First-principles data

* Pb<sub>3</sub>Bi(PO<sub>4</sub>)<sub>3</sub> (Cc): PBE+D3 volume 15.0 Å³/atom
* TiP-type MoC: optB88-vdW volume 10.6 Å³/atom